DFT results

r2SCAN run on MgCdGe2As4 (I-4), +1% uniaxial strain along [100] finished: ΔE vs. the undeformed cell = 0.457 meV/atom, applied uniaxial stress (σ > 0 for tension) = 0.593 GPa
r2SCAN+D3(BJ) run on epsilon-indium monoselenide (P-6m2), +1.5% uniaxial strain along [11-20] finished: ΔE vs. the undeformed cell = 1.211 meV/atom, applied uniaxial stress (σ > 0 for tension) = 0.851 GPa
PET-OMat-S (machine-learned potential) run on LiCd2GaS4 (I-42m), +1.5% biaxial strain in the (001) plane finished: ΔE vs. the undeformed cell = 1.573 meV/atom, direction-averaged in-plane stress σip (positive for tension) = 0.702 GPa
PBEsol run on scandium tantalate (I-4m2), -1.5% uniaxial strain along [001] finished: ΔE vs. the undeformed cell = 1.348 meV/atom, applied uniaxial stress (σ > 0 for tension) = -1.955 GPa
PBEsol run on Ir2RhAl3 (Cmmm), -1% biaxial strain in the (001) plane finished: ΔE vs. the undeformed cell = 2.957 meV/atom, direction-averaged in-plane stress σip (positive for tension) = -3.374 GPa
rSCAN run on TiSi2C3 (P3m1), +1% biaxial strain in the (10-10) plane, other dimensions held finished: ΔE vs. the undeformed cell = 3.453 meV/atom, direction-averaged in-plane stress σip (positive for tension) = 4.976 GPa
PBEsol run on Ga5PAsSb3 (R3m), +1% uniaxial strain along [11-20] finished: ΔE vs. the undeformed cell = 0.599 meV/atom, applied uniaxial stress (σ > 0 for tension) = 0.780 GPa
LDA run on kesterite Ag2ZnSnTe4, +2.25% biaxial strain in the (001) plane finished: ΔE vs. the undeformed cell = 4.689 meV/atom, direction-averaged in-plane stress σip (positive for tension) = 1.069 GPa
PBEsol run on Cu2GeSSe2 (Cmc21), +1.2% biaxial strain in the (010) plane finished: ΔE vs. the undeformed cell = 2.366 meV/atom, direction-averaged in-plane stress σip (positive for tension) = 1.562 GPa
r2SCAN+SOC run on CsMg4PAs2 (P4/mmm), +2% biaxial strain in the (100) plane, other dimensions held finished: ΔE vs. the undeformed cell = 4.822 meV/atom, direction-averaged in-plane stress σip (positive for tension) = 1.400 GPa
PET-MAD-S 1.6 (machine-learned potential) run on InAlPAs (P3m1), +1.5% shear strain between [1-100] and [0001] finished: ΔE vs. the undeformed cell = 0.400 meV/atom, shear stress σs = 0.389 GPa
PET-OMAD-S (machine-learned potential) run on Ta8Al (I4/mmm), -1% biaxial strain in the (001) plane finished: ΔE vs. the undeformed cell = 2.017 meV/atom, direction-averaged in-plane stress σip (positive for tension) = -1.931 GPa
PBEsol run on LiBiOSe (P4/nmm), -1.5% biaxial strain in the (001) plane finished: ΔE vs. the undeformed cell = 3.832 meV/atom, direction-averaged in-plane stress σip (positive for tension) = -2.393 GPa
r2SCAN run on Cu2InGaTe4 (I-4), +1.5% biaxial strain in the (110) plane finished: ΔE vs. the undeformed cell = 3.950 meV/atom, direction-averaged in-plane stress σip (positive for tension) = 1.445 GPa
BLYP run on Mg3ZnO4 (P3m1), -1% uniaxial strain along [0001] finished: ΔE vs. the undeformed cell = 0.639 meV/atom, applied uniaxial stress (σ > 0 for tension) = -1.594 GPa
PET-MAD-S 1.6+D3(BJ) (machine-learned potential) run on Sn3GeSi6 (R3m), +2.25% shear strain between [0001] and [11-20] finished: ΔE vs. the undeformed cell = 1.132 meV/atom, shear stress σs = 0.703 GPa